Simulation summary

PET-OMat-S+D3(BJ) (machine-learned potential) gives Hf2Zr2SnS10 (C2/m, monoclinic) an average volume per atom of 21.9 Å3/atom.